Calculated properties

DFT-HSE06 gives Cr$_2$Rh$_3$Zn(1 1 0) [P4/mmm] (8.5 Å film) a theoretical energy band gap of 0.00 eV. DFT-HSE06 gives Rb$_2$PuCl$_6$(10-10) [P-3m1] (12.5 Å film) a theoretical energy band gap of 2.78 eV.